DFT results

Q: What does r²SCAN give for rutile GeO2 (P42/mnm) with W on 6.25% of the Ge sites (2.2×10²¹ cm⁻³) (periodic array of neutral dopants, at the undoped r2SCAN lattice, site symmetry mmm, no spin-orbit coupling) (remark: not checked against measurements; another form is close in energy, and other methods may prefer it; dopant states pin the Fermi level, so the carrier count is an estimate)?
A: The mean energy of the second-lowest minority-spin W d level in the conduction band relative to the VBM is 4.59 eV, the band bottom of the second-lowest minority spin W d resonance in the conduction band relative to E$_{V}$ is 4.41 eV, the E$_{top}$ of the second-lowest minority-spin W-d resonance in the conduction band, relative to the valence-band maximum is 4.94 eV, the occupancy of the second-lowest spin-minority W d band inside the conduction band is 0.0 % and the W share of the second-lowest minority-spin W d level in the conduction band is 65 %.